| compound | symmetry | functional | remark | result |
|---|---|---|---|---|
| TaSr3O6 | P21/c | r²SCAN | In frozen waves, with the same functional and other k-points, the mode nearest to the one at 160i cm⁻¹ lies at 142i, so that frequency is doubtful; In frozen waves, with the same functional and other k-points, the mode nearest to the one at 105i cm⁻¹ lies at 121i, so that frequency is doubtful; In frozen waves, with the same functional and other k-points, the mode nearest to the one at 100i cm⁻¹ lies at 85i, so that frequency is doubtful | percentage change in lattice constant a for a volume change of 1% 0.28; percent change in lattice parameter b per 1% change in volume 0.29; percent expansion of the c axis for 1% volume expansion 0.42 |
| Ru2CaGe2 | I4/mmm | r²SCAN | - | percentage change in lattice constant a for a volume change of 1% 0.28; percent expansion of the c axis for 1% volume expansion 0.43 |
| Rb2GeSi3O9 | P63/m | r²SCAN | - | percentage change in lattice constant a for a volume change of 1% 0.40; percent expansion of the c axis for 1% volume expansion 0.19 |
| SnGeO3 | R-3 | r²SCAN+rVV10 | - | percentage change in lattice constant a for a volume change of 1% 0.06; percent expansion of the c axis for 1% volume expansion 0.89 |
| SrNb6O16 | Amm2 | r²SCAN | - | percentage change in lattice constant a for a volume change of 1% 0.21; percent change in lattice parameter b per 1% change in volume 0.44; percent expansion of the c axis for 1% volume expansion 0.35 |
| TiFeO3 | P1 | r²SCAN+U | - | percentage change in lattice constant a for a volume change of 1% 0.25; percent change in lattice parameter b per 1% change in volume 0.25; percent expansion of the c axis for 1% volume expansion 0.37 |
| InO | I4/mmm | r²SCAN | - | percentage change in lattice constant a for a volume change of 1% 0.34; percent expansion of the c axis for 1% volume expansion 0.32 |
| TiAlN2 | P4/mmm | r²SCAN | - | percentage change in lattice constant a for a volume change of 1% 0.31; percent expansion of the c axis for 1% volume expansion 0.38 |
| Sc3GeSe2 | Immm | r²SCAN | - | percentage change in lattice constant a for a volume change of 1% 0.33; percent change in lattice parameter b per 1% change in volume 0.31; percent expansion of the c axis for 1% volume expansion 0.36 |
| Ti4GeN3 | P63/mmc | r²SCAN | - | percentage change in lattice constant a for a volume change of 1% 0.33; percent expansion of the c axis for 1% volume expansion 0.34 |
| CdHg3S4 | I-42m | r²SCAN+rVV10 | - | percentage change in lattice constant a for a volume change of 1% 0.34; percent expansion of the c axis for 1% volume expansion 0.33 |
| NiCaO3 | P63mc | r²SCAN+U | - | percentage change in lattice constant a for a volume change of 1% 0.38; percent expansion of the c axis for 1% volume expansion 0.23 |
| Ag2SrSi2 | I4/mmm | r²SCAN | - | percentage change in lattice constant a for a volume change of 1% 0.38; percent expansion of the c axis for 1% volume expansion 0.24 |
| SnMgBi2O6 | R3 | r²SCAN | - | percentage change in lattice constant a for a volume change of 1% 0.24; percent expansion of the c axis for 1% volume expansion 0.52 |
| rhombohedral Bi | R-3m | r²SCAN+rVV10 | - | percentage change in lattice constant a for a volume change of 1% 0.13; percent expansion of the c axis for 1% volume expansion 0.74 |
| wurtzite-derived Mg2SbN3 | - | r²SCAN | - | percentage change in lattice constant a for a volume change of 1% 0.29; percent change in lattice parameter b per 1% change in volume 0.33; percent expansion of the c axis for 1% volume expansion 0.39 |
| In3AgSb2Te2 | P-4m2 | r²SCAN+rVV10 | - | percentage change in lattice constant a for a volume change of 1% 0.33; percent expansion of the c axis for 1% volume expansion 0.34 |
| Sn2CaBa3O6 | P-3m1 | r²SCAN | - | percentage change in lattice constant a for a volume change of 1% 0.34; percent expansion of the c axis for 1% volume expansion 0.32 |
| SnSrSiO5 | C2/c | r²SCAN | - | percentage change in lattice constant a for a volume change of 1% 0.48; percent change in lattice parameter b per 1% change in volume 0.18; percent expansion of the c axis for 1% volume expansion 0.42 |
| Sn2SrO3 | Pcca | r²SCAN+rVV10 | - | percentage change in lattice constant a for a volume change of 1% 0.04; percent change in lattice parameter b per 1% change in volume 0.76; percent expansion of the c axis for 1% volume expansion 0.20 |
| åkermanite (MgCa2Si2O7) | - | r²SCAN | - | percentage change in lattice constant a for a volume change of 1% 0.31; percent expansion of the c axis for 1% volume expansion 0.39 |
| wurtz-stannite CdAg2SiS4 | - | r²SCAN | - | percentage change in lattice constant a for a volume change of 1% 0.44; percent change in lattice parameter b per 1% change in volume 0.31; percent expansion of the c axis for 1% volume expansion 0.25 |
| ScY3O6 | Cmc21 | r²SCAN | - | percentage change in lattice constant a for a volume change of 1% 0.39; percent change in lattice parameter b per 1% change in volume 0.33; percent expansion of the c axis for 1% volume expansion 0.28 |
| langasite-type SnGa5La3O14 | - | r²SCAN | - | percentage change in lattice constant a for a volume change of 1% 0.40; percent expansion of the c axis for 1% volume expansion 0.21 |